DFT results

LDA predicts that the (100) surface of BaMgAu2Zn (I-4m2) (4.3 Å film) has a density of states within about 0.2 eV of the Fermi energy of 0.376 states/eV per atom.

HSE06 predicts that GaGe3C3N (Pm) has a V/N of 11.7 Å^3/atom.